DFT results

Cd3Hg2S4Te (R3m, no. 160) (biaxial ε_∥ = +2.25%, (10-10) plane) was studied in r2SCAN meta-GGA, where its energy difference ΔE with respect to the unstrained lattice equals 5.489 meV/atom and its avg. in-plane stress (+ = tension) equals 1.569 GPa.
Within PET-OMat-S (machine-learned potential), MnRhCoGe (F-43m) (-2% uniaxial strain along [111]) is found to have an energy difference ΔE with respect to the unstrained lattice of 4.356 meV/atom and an applied uniaxial stress (σ > 0 for tension) of -5.506 GPa.
Al3Co6Y2B (P-6m2, no. 187) ([0001] axis strained uniaxially by -2%) was studied in MACE-MPA-0 (machine-learned potential), where its energy difference ΔE with respect to the unstrained lattice equals 2.743 meV/atom and its applied uniaxial stress (σ > 0 for tension) equals -3.120 GPa.
Within r2SCAN meta-GGA, Al3GaP2As2 (Amm2, no. 38) (-2.4% (010) biaxial strain, out-of-plane dimension fixed) is found to have an energy difference ΔE with respect to the unstrained lattice of 16.43 meV/atom and an avg. in-plane stress (+ = tension) of -5.317 GPa.
Within PET-OMAD-S+D3(BJ) (machine-learned potential), InGaS3 (Cmc21) (-0.5% uniaxial strain along [001]) is found to have an energy difference ΔE with respect to the unstrained lattice of 0.175 meV/atom and an applied uniaxial stress (σ > 0 for tension) of -0.540 GPa.
Within PET-OMat-S (machine-learned potential), ordered Pd5Se0.5S3.5 (P1, no. 1) (+2% uniaxial deformation along [010], cell otherwise fixed) is found to have an energy difference ΔE with respect to the unstrained lattice of 3.412 meV/atom and an applied uniaxial stress (σ > 0 for tension) of 3.117 GPa.
Ga5InAg (P4/mmm, no. 123) (biaxial ε_∥ = +1.2%, (110) plane) was studied in HSEsol+SOC (remark: doubtful), where its energy difference ΔE with respect to the unstrained lattice equals 0.001 meV/atom.
Bi3Se4 (R-3m, no. 166) ([0001] axis strained uniaxially by -1%) was studied in GFN1-xTB (tight binding) (remark: doubtful: it relaxed to a cell whose proportions differ from the given one's by over 8%), where its energy difference ΔE with respect to the unstrained lattice equals 0.179 meV/atom and its applied uniaxial stress (σ > 0 for tension) equals -0.258 GPa.
Within PET-OMat-S (machine-learned potential), In4Ag4Se5S3 (P1, no. 1) (biaxial ε_∥ = -1%, (001) plane) is found to have an energy difference ΔE with respect to the unstrained lattice of 1.130 meV/atom and an avg. in-plane stress (+ = tension) of -0.641 GPa.
Within DFT (PBEsol), BT2 (BaTi2O5) (Pnma, no. 62) ([010] axis strained uniaxially by +0.8%) is found to have an energy difference ΔE with respect to the unstrained lattice of 0.441 meV/atom and an applied uniaxial stress (σ > 0 for tension) of 1.330 GPa.
SnCu5 (R32, no. 155) (+0.75% [1-100]/[0001] shear strain) was studied in PET-MAD-S 1.6 (machine-learned potential), where its energy difference ΔE with respect to the unstrained lattice equals 0.102 meV/atom and its shear component of the stress tensor equals 0.362 GPa.
Within Stillinger-Weber (force field), CdHgSeTe (Pmm2) (+3% biaxial strain in the (010) plane) is found to have an energy difference ΔE with respect to the unstrained lattice of 13.40 meV/atom and an avg. in-plane stress (+ = tension) of 2.245 GPa.
Ga2Co4MnV (R-3m, no. 166) (biaxial ε_∥ = +1.5%, (0001) plane) was studied in PET-OMat-S (machine-learned potential), where its energy difference ΔE with respect to the unstrained lattice equals 5.850 meV/atom and its avg. in-plane stress (+ = tension) equals 5.092 GPa.
Within r2SCAN meta-GGA, PbCd2STe2 (Imm2) (+1% biaxial strain in the (001) plane) is found to have an energy difference ΔE with respect to the unstrained lattice of 0.539 meV/atom and an avg. in-plane stress (+ = tension) of 0.267 GPa.
NiCo3Pt (R3m, no. 160) ([010] axis strained uniaxially by +0.75%) was studied in EAM (force field), where its energy difference ΔE with respect to the unstrained lattice equals 0.304 meV/atom and its applied uniaxial stress (σ > 0 for tension) equals 1.091 GPa.
Within DFT (PBEsol), double perovskite NbLa2LiO6 (biaxial ε_∥ = +2.4%, (001) plane) is found to have an energy difference ΔE with respect to the unstrained lattice of 6.730 meV/atom and an avg. in-plane stress (+ = tension) of 3.458 GPa.
CaOF (C2/m, no. 12) (+3.6% (001) biaxial strain, out-of-plane dimension fixed) was studied in DFT (PBEsol) (remark: doubtful: two programs disagree under PBEsol), where its energy difference ΔE with respect to the unstrained lattice equals 15.34 meV/atom.
HTT NiLa2O4 (+3.6% [100]/[001] shear strain) was studied in MACE-MPA-0 (machine-learned potential) (remark: not the ground state), where its energy difference ΔE with respect to the unstrained lattice equals 4.009 meV/atom and its shear component of the stress tensor equals 2.618 GPa.
TiGeO4 (I-4, no. 82) (+1.5% (001) biaxial strain, out-of-plane dimension fixed) was studied in rigid-ion Morse (force field) (remark: doubtful), where its energy difference ΔE with respect to the unstrained lattice equals 6.482 meV/atom and its avg. in-plane stress (+ = tension) equals 3.050 GPa.
Within r2SCAN meta-GGA, BeLi2SiTe4 (P1, no. 1) (biaxial ε_∥ = +4.5%, (001) plane) is found to have an energy difference ΔE with respect to the unstrained lattice of 10.54 meV/atom and an avg. in-plane stress (+ = tension) of 1.306 GPa.
Within EAM (force field), gamma′-Co3Ti ([111] axis strained uniaxially by -0.75%) is found to have an energy difference ΔE with respect to the unstrained lattice of 0.499 meV/atom and an applied uniaxial stress (σ > 0 for tension) of -1.702 GPa.
Sb4S3 (R-3m, no. 166) (+2% (0001) biaxial strain, out-of-plane dimension fixed) was studied in r²SCAN+rVV10, where its energy difference ΔE with respect to the unstrained lattice equals 7.852 meV/atom and its avg. in-plane stress (+ = tension) equals 2.360 GPa.
CuNiLaNaAs2 (P-6m2, no. 187) (biaxial ε_∥ = +0.8%, (0001) plane) was studied in PET-OMat-S (machine-learned potential), where its energy difference ΔE with respect to the unstrained lattice equals 1.417 meV/atom and its avg. in-plane stress (+ = tension) equals 1.353 GPa.
Within Stillinger-Weber (force field), ZnHgSeTe (Pmn21, no. 31) ([100] axis strained uniaxially by +0.5%) is found to have an energy difference ΔE with respect to the unstrained lattice of 0.098 meV/atom and an applied uniaxial stress (σ > 0 for tension) of 0.230 GPa.
Within DFT (PBEsol), zeta′-SnAu5 (biaxial ε_∥ = -4.5%, (11-20) plane) (remark: doubtful) is found to have an energy difference ΔE with respect to the unstrained lattice of 26.31 meV/atom.
hafnium indium carbide MAX phase (-3% uniaxial deformation along [1-100], cell otherwise fixed) was studied in MACE-MPA-0 (machine-learned potential), where its energy difference ΔE with respect to the unstrained lattice equals 13.85 meV/atom and its applied uniaxial stress (σ > 0 for tension) equals -8.630 GPa.
Within GFN1-xTB (tight binding), a two-dimensional crystal of TiSSe (ε_yy = +4%, other strain components zero, y in-plane and ⊥ shortest lattice vector) is found to have an energy difference ΔE with respect to the unstrained lattice of 6.990 meV/atom and a 2D uniaxial stress σ (positive in tension) of 1.658 N/m.
Pb7S5Se2 (C2/m, no. 12) (+3% (001) biaxial strain, out-of-plane dimension fixed) was studied in DFT (PBEsol), where its energy difference ΔE with respect to the unstrained lattice equals 18.50 meV/atom and its avg. in-plane stress (+ = tension) equals 3.490 GPa.
Within EAM (force field), A15 Mo3Al (Pm-3n) (+2% uniaxial strain along [111], other dimensions held) is found to have an energy difference ΔE with respect to the unstrained lattice of 6.676 meV/atom and an applied uniaxial stress (σ > 0 for tension) of 6.500 GPa.
Within MACE-MPA-0 (machine-learned potential), VHfO4 (I41md, no. 109) ([100] axis strained uniaxially by +1.5%) (remark: doubtful: the cells may differ in a second way, such as a distortion that only some of them made, so their differences needn't come from the stated change) is found to have an energy difference ΔE with respect to the unstrained lattice of 2.967 meV/atom and an applied uniaxial stress (σ > 0 for tension) of 2.674 GPa.
Within WC, SnZnP14 (Pnma, no. 62) ([010] axis strained uniaxially by -3%) (remark: doubtful) is found to have an energy difference ΔE with respect to the unstrained lattice of 9.001 meV/atom.
Within CHGNet 0.3.0 (machine-learned potential), Mo2As3 (C2/m, no. 12) ([001] axis strained uniaxially by +2%) is found to have an energy difference ΔE with respect to the unstrained lattice of 1.375 meV/atom and an applied uniaxial stress (σ > 0 for tension) of 1.256 GPa.